DFT results

## IrZnGa in P-62m, (10-10) surface, 8.2 Å film
HSE06 results
electronic density of states near the Fermi level (within about 0.2 eV): 0.298 states/eV per atom

## Ni3Si4 in C2/m, (001) face, 4.5-Å-thick slab
LDA results
electronic density of states near the Fermi level (within about 0.2 eV): 0.620 states/eV per atom